DFT results

Q: What does HISS give for Cu1 Pt7 [Fm-3m, no. 225]?
A: The computed band gap E$_g$ is 0.00 eV.